| crystal | symmetry | system | theory | remark | result |
|---|---|---|---|---|---|
| supported Ru_3 cluster on bare β-phase Mo2N(001) | - | - | GGA-PBEsol | the same calculation in r2SCAN+rVV10 missed its lab check; reactions weren't searched for, so a lower one may exist | energy difference E(surface bonds broken) − E(lowest intact form) -1.22 eV |
| gas-phase dissociative electron attachment e⁻ + MoCl3(PMe3) → MoCl2(PMe3) + Cl⁻ | - | - | ωB97M-V//ωB97X-D3(BJ) | not checked against measurements; a ground state's spin is unsure | 0 K thermochemical threshold energy 0.01 eV |
| gas-phase dissociative electron attachment e⁻ + TiMeCl3 → TiMeCl2 + Cl⁻ | - | - | B2GP-PLYP-D3(BJ)//ωB97X-D3(BJ) | not checked against measurements | 0 K thermochemical threshold energy 0.82 eV |
| Al–O bond cleavage in AlF2(H2O)-OAl(OH)2(H2O) (a cluster model of Al2O3) by H2O2 in aqueous solution with the reagent's O–O bond left intact | - | 3 further explicit waters, etchant at 1 mol/L, a path on which the metal first binds the new group | B3LYP-D4/C-PCM | this method missed its lab check; the metal has fewer neighbors than in many solids, so may react far more easily than its film; the metal may hold too few waters; ωB97M-V's barriers on metals are below measured ones; forms with a further bridge, which can be much lower, were left out | increase in Gibbs energy at 25 °C across the pair of points setting the barrier in ωB97M-V 43.8 kJ mol⁻¹ |
| gaseous PCl2Br | - | name: bromodichlorophosphine | r2SCAN-D4//ωB97X-D3(BJ) | this method's mean absolute error is over its lab check's limit | vertical ionization potential 9.93 eV |
| wurtzite AlN | - | In on the Al site (InAl), neutral, 1e20 defects/cm³, averaged over directions | PBEsol (partly with r2SCAN force constants) + T-matrix and Boltzmann transport | the same calculation in r2SCAN missed its lab check | lattice thermal conductivity κL at 300 K for a boundary mean free path of 20 nm 28.9 W m⁻¹ K⁻¹; lattice thermal conductivity κL at 300 K for a boundary mean free path of 100 nm 59.6 W m⁻¹ K⁻¹; lattice thermal conductivity κL at 300 K for a boundary mean free path of 1000 nm 90.6 W m⁻¹ K⁻¹ |
| VSi2 | P6222 | (11-20) surface, outer planes as cut: V2Si2/Si2/VSi2/V2Si4 at depths of 0.0/0.1/1.2/2.3 Å | optB88-vdW//rev-vdW-DF2 | not checked against measurements | surface formation energy 2.06 J/m² |
| an O vacancy holding two H in amorphous In-Ga-Zn oxide (In:Ga:Zn = 4:2:3) | - | mean over sites | DD-PBE0 + transition-state theory with r2SCAN prefactors | a learned potential made the glass; not checked against measurements; in r2SCAN it would probably ionise first at some sites | log10 rate constant (s⁻¹) at 100 °C for M–H → M′–H transfer over the lowest barrier, q = 0 4.3; log10 rate constant (s⁻¹) at 250 °C for M–H → M′–H transfer over the lowest barrier, q = 0 6.8; log10 rate constant (s⁻¹) at 400 °C for M–H → M′–H transfer over the lowest barrier, q = 0 7.7 |